Calculated properties

| formula | case | method | remark | nuclear quadrupole coupling constant C_Q of ¹⁷O [MHz] |
|---|---|---|---|---|
| amorphous InGaZnO4 | O atom (bonded to 1 In, 1 Ga and 1 Zn at 1.82 to 2.06 Å), defect-free, quenched sample 1 | r²SCAN with semicore states | such values missed their lab check; a learned potential made the glass | -4.50 |